Crystal & Case & Functional & Remark & Result \\
\hline
Na adatom on a free-standing 1H-MoSe2 monolayer with two neighbouring V_Se2 column vacancies, top and bottom Se missing in each & - & rev-vdW-DF2 on r2SCAN+rVV10 geometries & the same calculation in r2SCAN+rVV10 missed its lab check & −ΔE_ads at the most stable site, relative to the free atom 2.48 eV; energy of the transition state for crossing the sheet, with the free atom as zero -0.24 eV; energy at the most stable site relative to an adatom on the pristine sheet -1.61 eV; energy difference between the penetration transition state and an adatom on the pristine sheet, positive if the transition state is higher 0.63 eV \\
O interstitial in amorphous Ga-Zn-O (Ga:Zn = 5:1) & at a site where it rests at charge 0 as a peroxide ion, with O bonded to Ga at 1.90 Å, Ga at 2.23 Å, Zn at 2.36 Å, and O bonded to Ga at 1.96 Å, Ga at 2.08 Å & r²SCAN & a learned potential made the glass; not checked against measurements, and a related check on crystals missed; a single hole may be bound too weakly; one site in one model & (0/1−) CTL below the CBM 1.44 eV; (1−/2−) CTL below the CBM 1.73 eV; (0/1−) CTL above the VBM 0.95 eV; (1−/2−) CTL above the VBM 0.66 eV \\
third transition state in the aqueous cleavage of the Hf-O bond of Hf(OH)3-OSi(OH)3 (a cluster model of a silicate of Hf) by F⁻ & 3 further explicit waters, etchant at 1 mol/L, a path on which the metal first binds the new group; at this point: Hf-O breaks & B3LYP-D4/C-PCM & - & Hf(central)–O(leaving) bond length 3.377 Å; magnitude of the unstable-mode frequency 37 cm⁻¹ \\
amorphous oxide with a metal composition of In:Ga:Zn = 1:1:4 & Zn atom (bonded to 4 O at 1.95 to 2.06 Å), pristine, quenched model 1 & r2SCAN with semicore states & such values missed their lab check; a learned potential made the glass; the sign means little, as η is near 1 & ⁶⁷Zn NMR quadrupolar coupling parameter C_Q 11.3 MHz \\
fluorinated (-111) surface of monoclinic HfO2 with 18.3 F atoms per nm² & ligand transfer F* + Ga(NMe2)3 → NMe2* + GaF(NMe2)2, which hands NMe2 to a top Hf atom (originally bonded to 5 F and 3 O), surface unit cell of 1.31 nm² & HSE06-D3(BJ)//r2SCAN+rVV10 & r2SCAN+rVV10 missed its lab check on barriers; a higher saddle may lie on the way; a lower path may exist; the starting site has a lower form; the surface is metastable, as it has a lower form & activation barrier relative to the adsorbed state 0.44 eV; transition state energy with respect to the separated reactants -0.75 eV; transition-state energy relative to the adsorbed products 0.76 eV; overall barrier including desorption (largest rise from any state to a later one) 1.85 eV \\
amorphous Si3N4 with 4.3×10¹⁴ cm⁻² NH2 and 4.3×10¹⁴ cm⁻² NH & full inhibitor layer of butanethiol (bound by BuSH + NH2* → C4H9S* + NH3), 1.16 nm² surface unit cell, packing density 2.6 molecules/nm² & r2SCAN+rVV10 & one patch of a glass that a learned potential made; the slab has a lower form; this layer may not form & average S-Si bond length to the surface 2.16 Å; average Bader charge on each molecule's largest adsorbed fragment -0.72 e; shift in the slab cell's dipole moment on inhibitor coverage, relative to the uninhibited surface (positive end towards vacuum counted as positive) -0.31 e Å \\
bare RuAl(110) & O atom (in Cl3OW; bonded to W, and to Al of the surface) of reacted WOCl4 (split into Cl3OW (on Al and Ru) and Cl (on Al and Ru)), coverage 1.00 per nm² & RPBE ΔSCF on r2SCAN+rVV10 geometries & not checked against measurements; other products may be lower & ΔE_B(O 1s) relative to W-bonded O in WOCl4 gas with the surface's pre-adsorption work function added -3.79 eV \\
polar orthorhombic (Pca21) HfO2 with Ce on 6.25% of the cation sites & (111) film at 0% biaxial strain, one quasi-random Hf30Ce2O64 cell, uniform polarization reversal with oxygen crossing the cation planes, through Pbcm & HSE06 on r2SCAN+rVV10 geometries & not checked against measurements & energy barrier for polarization reversal 195.4 meV per formula unit \\